Calculated properties

Task: estimate the r2SCAN meta-GGA result for TiHf₃O₈ (C222).
Answer: average electron effective mass 1.03 mₑ